Calculated properties

KNbO₂S [P4mm, tetragonal], under biaxial strain of +4.5% in the (001) plane, other dimensions fixed / PBE (remark: without LO-TO splitting) / highest optical phonon frequency at Γ 458 cm-1
NbO₈V₃ [P2/m, monoclinic] / PBE / average volume per atom 10.7 Å^3/atom
Ba₂CoHgO₄ [P4/mmm, tetragonal] / SevenNet-l3i5 (machine-learned potential) (remark: doubtful: it relaxed to a cell whose proportions differ from the given one's by over 8%) / G_VRH 25.32 GPa / Hill-averaged Young's modulus 66.84 GPa / elastic stiffness c11 104.4 GPa / elastic stiffness c12 47.92 GPa / elastic stiffness c13 40.34 GPa / elastic stiffness c33 92.85 GPa
Si₆TaTiV [P2, monoclinic] / MACE-MPA-0 (machine-learned potential) / lowest Γ-point phonon frequency excluding acoustic modes (imaginary reported as negative) 143.3 cm-1